DFT results

compound & space group & system & functional & remark & result \\
\hline
Rb2CuVS4 & Fddd & Mo substituting for V, 1 in 4 & PBEsol & - & net spin moment of the cell 1 μB; largest spin moment on one atom 0.443 μB \\
MoPt2 & Cmcm, No. 63 & neutral platinum vacancy defect, 36-atom cell & r²SCAN & - & mean outward shift of the defect site's first shell of neighbours -0.044 Å; largest shift of a host atom 0.100 Å \\
HfZr2Se3Te3 & - & substitutional bromine on the tellurium site (site 3 of 3) in a sheet, 1 in 9 & vdW-DF3-opt2 & doubtful: it includes the strain energy of another functional's geometry & substitution energy -1.20 eV \\
In2MnTi2S6 & C2/m, No. 12 & - & mBEEF & - & net magnetic moment 0.45 μB/atom \\
HfB (001) surface & Cmcm, No. 63 & 11.2 Å film & optB86b-vdW & - & density of states within about 0.2 eV of the Fermi level 0.594 states/eV per atom \\
KCuH2 & C2/m & (110) surface, 4.2 Å film & GW (G0W0@PBEsol) & - & calculated band gap 4.07 eV \\
ordered GaP0.6As0.4 & Imm2, No. 44 & neutral phosphorus vacancy defect (site 2 of 2), 50-atom cell & PBEsol & doubtful & net spin moment of the cell 0.250 μB; largest spin moment on one atom 0.042 μB \\
Sr2PdNiAs4 (110) surface & Amm2, No. 38 & 7.8 Å film & vdW-DF3-opt2 & doubtful: it includes the strain energy of another functional's geometry & surface energy 0.91 J/m2 \\